With rev-vdW-DF2, we obtain for α-Br3Ti (remark: has imaginary modes; open d shells are described poorly without a U) a d_min(Br-Ti) of 2.575 Å.